Computed values

Compound & Symmetry & Theory & Remark & Elongation of the equilibrium morphology & Flatness of the equilibrium crystal habit & Percentage of total facet area from the dominant form in the equilibrium morphology [%] & Weighted surface energy of the Wulff shape [J m⁻²] & Formation energy at a particle size of 5 nm [eV atom⁻¹] & Degree of sphericity of the equilibrium crystal habit \\
\hline
niobium arsenide & P-6m2, No. 187 & DFT-r2SCAN & with most of the surface rearranged & 1.3 & 1 & 57 & 1.863 & -0.528 & 0.95 \\